WC gives tetragonal BaAl4 (I4/mmm) (at p = 8 GPa) a density of states N(E) averaged over approximately E_F ± 0.2 eV of 0.246 states/eV per atom.
DFT (LDA) gives a sheet of tantalum diselenide (TaSe2) a density of states N(E) averaged over approximately E_F ± 0.2 eV of 0.809 states/eV per atom and a mean in-plane stiffness (2D Young's modulus) of 93.01 N/m.